Calculated properties

At the PBEsol level, randomly located oxygen interstitial defects (O_i) in NiSi in Pnma (3.1 per 100 lattice sites) (remark: a cell changed shape, which a film might not allow) shows a typical distance from O to the nearest O of 4.02 Å, a typical distance from O to the nearest Ni of 2.02 Å, a typical distance from O to the nearest Si of 1.70 Å, a typical distance from Ni to the nearest Ni of 2.59 Å, a typical distance from Ni to the nearest Si of 2.27 Å and a typical distance from Si to the nearest Si of 2.65 Å.

At the PBEsol level, randomly located oxygen interstitial defects (O_i) in Cu in Fm-3m (12.0 per 100 lattice sites) shows a typical distance from O to the nearest O of 2.70 Å, a typical distance from O to the nearest Cu of 1.89 Å and a typical distance from Cu to the nearest Cu of 2.45 Å.

According to PBEsol, random substitution of nitrogen by oxygen in TiN in Fm-3m (12.0 per 100 lattice sites, or 24% of the N sites) has a typical distance from O to the nearest O of 2.92 Å, a typical distance from O to the nearest N of 2.94 Å, a typical distance from O to the nearest Ti of 2.12 Å, a typical distance from N to the nearest N of 2.96 Å, a typical distance from N to the nearest Ti of 2.04 Å and a typical distance from Ti to the nearest Ti of 2.86 Å.